Calculated properties

Task: estimate the binary-encounter-Bethe (BEB) theory on Hartree-Fock orbitals with an ωB97M-V threshold result for gaseous CH2I2 (name: diiodomethane) (remark: this method missed its lab check).
Answer: peak total electron-impact ionisation cross-section 13.0 Å²

Task: estimate the binary-encounter-Bethe (BEB) theory on G0W0 levels//ωB97X-D3(BJ) result for gaseous HfH(iPr)3 (name: hydridotriisopropylhafnium) (remark: not checked against measurements).
Answer: peak total electron-impact ionisation cross-section 33.7 Å² and peak position of the electron-impact ionization cross section 69 eV

Task: estimate the binary-encounter-Bethe (BEB) theory on G0W0 levels//ωB97X-D3(BJ) result for gaseous GaMe2(OAc) (name: (acetato)dimethylgallium) (remark: this method missed its lab check).
Answer: peak total electron-impact ionisation cross-section 17.2 Å²

Task: estimate the binary-encounter-Bethe (BEB) theory on G0W0 levels//ωB97X-D3(BJ) result for gaseous GaFI (name: fluoroiodogallium) (remark: this method missed its lab check).
Answer: peak total electron-impact ionisation cross-section 9.37 Å²

Task: estimate the binary-encounter-Bethe (BEB) theory on G0W0 levels//ωB97X-D3(BJ) result for gaseous CH3Cl (name: chloromethane) (remark: this method missed its lab check).
Answer: peak total electron-impact ionisation cross-section 6.65 Å²

Task: estimate the binary-encounter-Bethe (BEB) theory on G0W0 levels//ωB97X-D3(BJ) result for gaseous ScOBr (name: bromooxoscandium) (remark: not checked against measurements).
Answer: peak total electron-impact ionisation cross-section 10.3 Å² and peak position of the electron-impact ionization cross section 70 eV

Q: What does binary-encounter-Bethe (BEB) theory on Hartree-Fock orbitals with an ωB97M-V threshold give for gaseous GaMe2(OCH2CF3) (name: dimethyl(2,2,2-trifluoroethoxo)gallium) (remark: this method missed its lab check)?
A: The peak total electron-impact ionisation cross-section is 16.0 Å².

Task: estimate the binary-encounter-Bethe (BEB) theory on G0W0 levels//ωB97X-D3(BJ) result for gaseous MoPhCl5 (name: pentachloro(phenyl)molybdenum) (remark: not checked against measurements).
Answer: peak total electron-impact ionisation cross-section 36.7 Å² and peak position of the electron-impact ionization cross section 69 eV

Q: What does binary-encounter-Bethe (BEB) theory on Hartree-Fock orbitals with an ωB97M-V threshold give for gaseous InH2(tBu) (name: (tert-butyl)dihydridoindium) (remark: this method missed its lab check)?
A: The peak total electron-impact ionisation cross-section is 15.7 Å².

Task: estimate the binary-encounter-Bethe (BEB) theory on G0W0 levels//ωB97X-D3(BJ) result for gaseous GeH3(NEt2) (name: (diethylamino)germane) (remark: this method missed its lab check).
Answer: peak total electron-impact ionisation cross-section 19.0 Å²

Q: What does binary-encounter-Bethe (BEB) theory on G0W0 levels//ωB97X-D3(BJ) give for gaseous BBr3(OMe2) (name: tribromo(dimethyl ether)boron) (remark: this method missed its lab check)?
A: The peak total electron-impact ionisation cross-section is 22.9 Å².

Q: What does binary-encounter-Bethe (BEB) theory on G0W0 levels//ωB97X-D3(BJ) give for gaseous Si(NHtBu)2 (name: bis(tert-butylamido)silicon) (remark: this method missed its lab check)?
A: The peak total electron-impact ionisation cross-section is 32.5 Å².

Q: What does binary-encounter-Bethe (BEB) theory on Hartree-Fock orbitals with an ωB97M-V threshold give for gaseous SnH(OH)2 (name: hydridodihydroxotin) (remark: this method missed its lab check)?
A: The peak total electron-impact ionisation cross-section is 7.45 Å².

Task: estimate the binary-encounter-Bethe (BEB) theory on Hartree-Fock orbitals with an ωB97M-V threshold result for gaseous PCl2(OiPr) (name: dichloro(isopropoxy)phosphine) (remark: this method missed its lab check).
Answer: peak total electron-impact ionisation cross-section 17.7 Å²

Task: estimate the binary-encounter-Bethe (BEB) theory on G0W0 levels//ωB97X-D3(BJ) result for gaseous GaMe3(PMe3) (name: trimethyl(trimethylphosphine)gallium) (remark: this method missed its lab check).
Answer: peak total electron-impact ionisation cross-section 27.0 Å²

Q: What does binary-encounter-Bethe (BEB) theory on Hartree-Fock orbitals with an ωB97M-V threshold give for gaseous SnH2Br (name: bromodihydridotin) (remark: this method missed its lab check)?
A: The peak total electron-impact ionisation cross-section is 9.13 Å².